CCCHO* on Rh(100) | rev-vdW-DF2 | minimum bond length from adsorbed-species carbon to surface rhodium 2.00 angstrom | minimum bond length from adsorbed-species oxygen to surface rhodium 2.13 angstrom | maximum C-C bond length within the adsorbate 1.43 angstrom | C-H bond length of the adsorbed species 1.10 angstrom | C-O bond length of the adsorbed species 1.35 angstrom